AsP3O4F4 [P1]
functional: HSE06+D3(BJ)
remark: doubtful: it includes the strain energy of another functional's geometry
mixing energy relative to AsOF and POF in the Cc structure: -4.158 meV atom⁻¹